DFT results

Cd4Sb2Se [I4/mmm, #139], cell parameters taken from Cd4Sb2S | PBEsol+D3(BJ) | DOS near E_F (about ±0.2 eV): 0.441 states/eV per atom
Cd2Sn2STe3 [P4mm, #99], cell parameters taken from Pb2Sn2STe3 | LAK | DOS near E_F (about ±0.2 eV): 0.203 states/eV per atom
Ti6CSe2 [C2/m, #12], -3.6% (001) biaxial strain | r²SCAN | DOS near E_F (about ±0.2 eV): 0.589 states/eV per atom | elastic strain energy: 30.43 meV per atom | mean in-plane normal stress in the tension-positive convention: -9.661 GPa
Ti2NbPt [Ama2, #40] | HSE | DOS near E_F (about ±0.2 eV): 0.550 states/eV per atom
Mn4FeCo3 [Pmmm, #47] | BEEF-vdW | DOS near E_F (about ±0.2 eV): 0.869 states/eV per atom | DOS spin polarization near E_F: 79.13 % | maximum local spin moment: 2.735 μB
WMo3 [P2/m], +1.5% uniaxial strain along [001], other dimensions held | GGA-PBEsol | DOS near E_F (about ±0.2 eV): 0.597 states/eV per atom | ⟨v_F⟩: 6.967 10⁵ m/s | elastic strain energy: 4.785 meV per atom | uniaxial stress σ (positive in tension): 6.837 GPa
Pd4CuGa [C2/m, #12] | GGA-PBEsol | DOS near E_F (about ±0.2 eV): 0.387 states/eV per atom
HfCr2TiN2 [Pm, #6], +1.5% shear, axes [100] and [010] | r²SCAN | DOS near E_F (about ±0.2 eV): 0.323 states/eV per atom | DOS spin polarization near E_F: -28.76 % | maximum local spin moment: 1.601 μB
Ti3Sn [Cmcm, #63], at 8 GPa | optB86b-vdW | DOS near E_F (about ±0.2 eV): 0.895 states/eV per atom
C54-titanium disilicide | MS-B86bl | DOS near E_F (about ±0.2 eV): 0.354 states/eV per atom
Mn3Co [I4/mmm, #139] | r²SCAN | DOS near E_F (about ±0.2 eV): 1.342 states/eV per atom
In5AsSb4 [R-3m], at 6 GPa | TM | DOS near E_F (about ±0.2 eV): 0.570 states/eV per atom